First-principles data

Compound	System	Functional	Remark	Result
hydroxylated m-ZrO2(-111) at a bridging OH coverage of 4.5 nm⁻²	C atom (in CHO2; bonded to H and 2 O) of reacted HCOOH (split into CHO2 (on Zr) and H (on O)), coverage = 0.75/nm2	PBEsol ΔSCF on r2SCAN+rVV10 geometries	its lab check passed, but had no case like this; other products may be lower; less sure, as electrons probably drifted into a level that the hole pulls down	C 1s core ionization energy (relative to the vacuum level of the surface with no adsorbate, calibrated using one experimental peak) 293.35 eV
amorphous SiO2 with 4.1 OH groups/nm²	C atom (in a molecule with no bond to the surface; bonded to H, 2 C and Hf; one of 8 alike) of intact adsorbed Hf(MeCp)2Me(OMe), coverage = 0.69/nm2	r2SCAN ΔSCF on r2SCAN+rVV10 geometries	its lab check passed, but had no case like this; one small patch, and a learned potential made the glass; the surface is metastable, as it has a lower form	C 1s core ionization energy (relative to the vacuum level of the surface with no adsorbate, calibrated using one experimental peak) 290.01 eV
uncovered (0001) face of ruthenium	C atom (bonded to 2 F and C, and to Ru of the surface; C-F 1.35 to 1.48 Å, C-C 1.50 Å, C-surface Ru 2.10 Å) of intact adsorbed hexafluorobutadiene, coverage = 0.99/nm2	RPBE ΔSCF on r2SCAN+rVV10 geometries	its lab check passed, but had no case like this	binding energy of the C 1s photoemission line (zero at the Fermi level, calibrated using one measured line) 287.11 eV
(110) surface of molybdenum with a 2×1 superstructure of oxygen in threefold hollows at half-monolayer coverage	C atom (in C3H9Si; bonded to 3 H and Si; one of 3 alike) of reacted SiMe3(OMe) (split into C3H9Si (on O) and CH3O (on Mo)), coverage = 0.89/nm2	PBEsol ΔSCF on r2SCAN+rVV10 geometries	its lab check passed, but had no case like this; other products may be lower	binding energy of the C 1s photoemission line (zero at the Fermi level, calibrated using one measured line) 284.14 eV
pristine RuAl (110) facet	C atom (in CO; bonded to O, and to 2 Ru and Al of the surface) of reacted Cr(CO)6 (split into C5CrO5 (on Al and Ru) and CO (on Al and Ru)), coverage = 1.00/nm2	RPBE ΔSCF on r2SCAN+rVV10 geometries	its lab check passed, but had no case like this; other products may be lower	binding energy of the C 1s photoemission line (zero at the Fermi level, calibrated using one measured line) 285.40 eV
adsorbate-free Si(100) with buckled Si-Si dimers in a p(2×2) arrangement	C atom (bonded to 3 H and N; one of 2 alike) of intact adsorbed HNMe2, coverage = 0.85/nm2	r2SCAN ΔSCF on r2SCAN+rVV10 geometries	-	C 1s core ionization energy (relative to the vacuum level of the surface with no adsorbate, calibrated using one experimental peak) 291.51 eV
gaseous triethoxoaluminium (Al(OEt)3)	C atom (bonded to 3 H and C; one of 3 alike), gas phase, single molecule	RPBE ΔSCF on r2SCAN+rVV10 geometries	its lab check passed, but lacked some of these elements	carbon 1s ionisation energy referred to the vacuum level and calibrated against one measured line 290.45 eV; shift in C 1s core ionisation energy relative to carbon attached to 4 H in CH4 gas -0.39 eV
(2×2)-O_fcc/Ir(111) at θ_O = 0.25	C atom (in CO; bonded to O, and to O and Ir of the surface) of reacted dicobalt hexacarbonyl tert-butylacetylene (split into C10H10Co2O4 (on Ir), CO (on Ir and O) and CO2 (with O from the slab, with no bond to the surface)), coverage = 0.98/nm2	RPBE ΔSCF on r2SCAN+rVV10 geometries	its lab check passed, but had no case like this; other products may be lower	binding energy of the C 1s photoemission line (zero at the Fermi level, calibrated using one measured line) 286.11 eV
pristine (0001) facet of α-phase Al2O3	C atom (in C6H18N3Zr; bonded to 3 H and N; C-N 1.47 Å; one of 5 alike) of reacted ZrCp(NMe2)3 (split into C6H18N3Zr (on Al and O) and C5H5 (on Al)), coverage = 0.73/nm2	r2SCAN ΔSCF on r2SCAN+rVV10 geometries	its lab check passed, but had no case like this; other products may be lower	C 1s core ionization energy (relative to the vacuum level of the surface with no adsorbate, calibrated using one experimental peak) 290.87 eV
bare (0001) β-Si3N4	C atom (bonded to 3 H and N; 2.0 Å above the adsorbate-free surface's top heavy atom) of intact adsorbed SiMe3(NMe2), coverage = 0.67/nm2	r2SCAN ΔSCF on r2SCAN+rVV10 geometries	its lab check passed, but had no case like this; the surface is metastable, as it has a lower form; at best metastable, as a reacted form is lower	C 1s core ionization energy (relative to the vacuum level of the surface with no adsorbate, calibrated using one experimental peak) 291.41 eV
bare TiSi2 (001) substrate (C54 phase)	C atom (bonded to H and 2 C; one of 4 alike) of intact adsorbed RuCp2, coverage = 0.64/nm2	r2SCAN ΔSCF on r2SCAN+rVV10 geometries	its lab check passed, but had no case like this; the thin slab distorts; the surface is metastable, as it has a lower form; partly dissociated, with a bond stretched by over 18%; a charge-transfer final state, so the main line may lie higher	binding energy of the C 1s photoemission line (zero at the Fermi level, calibrated using one measured line) 284.17 eV
gaseous diethylzinc (ZnEt2)	C atom (bonded to 2 H, C and Zn; one of 2 alike), isolated molecule	PBEsol ΔSCF on r2SCAN+rVV10 geometries	its lab check passed, but lacked some of these elements	carbon 1s ionisation energy referred to the vacuum level and calibrated against one measured line 289.62 eV; shift in C 1s core ionisation energy relative to carbon attached to 4 H in CH4 gas -1.22 eV
adsorbate-free (111) surface of CoSi2 with Si/Co/Si as its top three atomic layers	C atom (bonded to 2 H, O and C; one of 4 alike) of intact adsorbed Si(OEt)4, coverage = 0.91/nm2	PBEsol ΔSCF on r2SCAN+rVV10 geometries	its lab check passed, but had no case like this	binding energy of the C 1s photoemission line (zero at the Fermi level, calibrated using one measured line) 286.36 eV
amorphous HfO2 with 6.7 OH groups/nm²	C atom (bonded to 2 H, C and S) of intact adsorbed HexSH, coverage = 0.84/nm2	PBEsol ΔSCF on r2SCAN+rVV10 geometries	its lab check passed, but had no case like this; one small patch, and a learned potential made the glass	C 1s core ionization energy (relative to the vacuum level of the surface with no adsorbate, calibrated using one experimental peak) 290.05 eV
gaseous bis(tert-butylimido)bis(dimethylamido)tungsten (W(NtBu)2(NMe2)2)	C atom (bonded to N and 3 C; one of 2 alike), gas phase, single molecule	PBEsol ΔSCF on r2SCAN+rVV10 geometries	its lab check passed, but lacked some of these elements	carbon 1s ionisation energy referred to the vacuum level and calibrated against one measured line 291.10 eV; shift in C 1s core ionisation energy relative to carbon attached to 4 H in CH4 gas 0.26 eV
gaseous bis(pentamethylcyclopentadienyl)strontium (Sr(C5Me5)2)	C atom (bonded to 3 H and C; one of 10 alike), gas phase, single molecule	HSE06 ΔSCF on r2SCAN+rVV10 geometries	its lab check passed, but lacked some of these elements	carbon 1s ionisation energy referred to the vacuum level and calibrated against one measured line 290.19 eV; shift in C 1s core ionisation energy relative to carbon attached to 4 H in CH4 gas -0.65 eV
gaseous trimethyl(methylcyclopentadienyl)platinum (Pt(MeCp)Me3)	C atom (bonded to H, 2 C and Pt; C-C 1.41 to 1.43 Å, C-Pt 2.33 Å; one of 2 alike), gas phase, single molecule	PBEsol ΔSCF on r2SCAN+rVV10 geometries	its lab check passed, but lacked some of these elements	carbon 1s ionisation energy referred to the vacuum level and calibrated against one measured line 290.31 eV; shift in C 1s core ionisation energy relative to carbon attached to 4 H in CH4 gas -0.53 eV
gaseous bis(acetylacetonato)tin (Sn(acac)2)	C atom (bonded to 3 H and C; one of 4 alike), gas phase, single molecule	RPBE ΔSCF on r2SCAN+rVV10 geometries	-	carbon 1s ionisation energy referred to the vacuum level and calibrated against one measured line 290.45 eV; shift in C 1s core ionisation energy relative to carbon attached to 4 H in CH4 gas -0.39 eV
clean amorphous InGaZnO4 surface	C atom (bonded to 3 H and N; one of 2 alike) of intact adsorbed SiMe3(NMe2), coverage = 0.86/nm2	PBEsol ΔSCF on r2SCAN+rVV10 geometries	its lab check passed, but had no case like this; one small patch, and a learned potential made the glass	C 1s core ionization energy (relative to the vacuum level of the surface with no adsorbate, calibrated using one experimental peak) 291.41 eV
pristine TiN (100) facet	C atom (bonded to H, C and N, and to Ti of the surface; one of 2 alike) of intact adsorbed pyridine, coverage = 0.86/nm2	r2SCAN ΔSCF on r2SCAN+rVV10 geometries	its lab check passed, but had no case like this	binding energy of the C 1s photoemission line (zero at the Fermi level, calibrated using one measured line) 285.08 eV
clean NiSi(010) slab (Miller indices referred to the Pnma cell with b shortest)	C atom (bonded to H and 2 C; one of 2 alike) of intact adsorbed MgCp2, coverage = 0.89/nm2	r2SCAN ΔSCF on r2SCAN+rVV10 geometries	its lab check passed, but had no case like this; the thin slab distorts; the surface is metastable, as it has a lower form; partly dissociated, with a bond stretched by over 18%; at best metastable, as a reacted form is lower	binding energy of the C 1s photoemission line (zero at the Fermi level, calibrated using one measured line) 284.40 eV
gaseous pentaethoxoniobium (Nb(OEt)5)	C atom (bonded to 3 H and C; one of 5 alike), isolated molecule	r2SCAN ΔSCF on r2SCAN+rVV10 geometries	its lab check passed, but lacked some of these elements	carbon 1s ionisation energy referred to the vacuum level and calibrated against one measured line 290.31 eV; shift in C 1s core ionisation energy relative to carbon attached to 4 H in CH4 gas -0.53 eV; C 1s binding-energy shift excluding final-state relaxation, relative to C coordinated to 4 H in gaseous CH4 0.25 eV; C 1s BE shift due to final-state effects, referenced to C with 4 bonded H neighbors in CH4 vapor -0.78 eV
uncovered (110) face of tungsten	C atom (in C8H13Pt; bonded to 3 C and Pt) of reacted Pt(MeCp)Me3 (split into C8H13Pt (on W) and CH3 (on W)), coverage = 0.88/nm2	RPBE ΔSCF on r2SCAN+rVV10 geometries	its lab check passed, but had no case like this; other products may be lower	binding energy of the C 1s photoemission line (zero at the Fermi level, calibrated using one measured line) 284.51 eV
gaseous 1,3-diisopropyltriazene (Htriaz)	C atom (bonded to 3 H and C; C-C 1.52 Å; one of 2 alike), isolated molecule	r2SCAN ΔSCF on r2SCAN+rVV10 geometries	-	carbon 1s ionisation energy referred to the vacuum level and calibrated against one measured line 290.19 eV; shift in C 1s core ionisation energy relative to carbon attached to 4 H in CH4 gas -0.65 eV; C 1s binding-energy shift excluding final-state relaxation, relative to C coordinated to 4 H in gaseous CH4 0.12 eV; C 1s BE shift due to final-state effects, referenced to C with 4 bonded H neighbors in CH4 vapor -0.77 eV